Simulation summary

Mo contact on Ga2AsSb(110) | r²SCAN with HSE06 band edges (remark: this method failed a lab check: a barrier's change between two contacts on one III–V crystal; this method failed a lab check: a barrier's change between two nitrides or other such compounds on Si or Ge) | electron Schottky barrier: 0.0553 eV | hole Schottky barrier: 0.356 eV